Relaxed structures from a DFT study of a free-standing (011) film of 8 cation layers cut from monoclinic (P21/c) ZrO2; with 2 H2O taken up on each face per 38 Å² cell

They can include metastable forms, forms that only their symmetry keeps from distorting, and reference structures, such as a clean host or a free molecule. Many lattices were held, and may come from another functional. Learned potentials proposed many of the starting structures, and made any amorphous part.

A film (8 H, 36 O and 16 Zr atoms), relaxed in r2SCAN+rVV10:
60
Lattice="5.1297 0 0 0.84 7.3948 0 0 0 32" pbc="T T F"
H 2.386 3.508 7.005
H 1.426 0.351 7.115
O 2.625 4.204 7.623
O 1.257 1.105 7.686
H 4.09 0.156 8.363
H 5.216 2.921 8.505
O 3.53 0.079 9.142
O 0.58 2.991 9.332
Zr 2.243 4.503 9.528
O 1.612 6.449 9.62
Zr 1.728 1.016 9.657
O 2.927 2.622 10.286
O 3.986 4.97 10.392
Zr 5.158 6.557 10.978
O 0.224 1.143 11.227
Zr 4.641 3.136 11.339
O 1.099 4.603 11.437
O 2.582 0.154 11.523
O 3.491 3.714 12.893
O 5.792 6.599 13.026
Zr 1.403 0.687 13.104
O 0.695 2.719 13.226
Zr 1.773 4.693 13.467
O 2.98 6.263 14.006
O 3.1 1.254 14.123
Zr 4.277 2.814 14.721
O 5.344 4.787 14.952
Zr 4.695 6.828 15.005
O 0.294 0.914 15.115
O 2.545 3.804 15.285
O 3.52 7.376 16.583
O 4.931 2.87 16.751
Zr 1.37 4.35 16.863
O 5.852 6.394 16.92
Zr 0.948 0.974 17.146
O 2.13 2.532 17.733
O 3.076 4.921 17.878
Zr 4.293 6.488 18.4
O 4.535 1.067 18.643
Zr 3.816 3.094 18.772
O 5.397 4.573 18.84
O 1.748 0.095 18.984
O 2.626 3.601 20.342
O 4.973 6.576 20.427
Zr 0.586 0.651 20.533
O 4.992 2.636 20.65
Zr 0.909 4.616 20.882
O 2.094 6.204 21.455
O 2.289 1.163 21.642
Zr 3.506 2.783 22.249
O 4.448 4.73 22.239
Zr 3.824 6.676 22.34
O 4.647 0.777 22.552
O 1.667 3.688 22.701
H 5.199 0.819 23.342
H 1.24 3.781 23.557
O 3.875 2.787 24.224
O 3.411 6.813 24.27
H 3.627 2.081 24.828
H 3.415 6.185 24.995
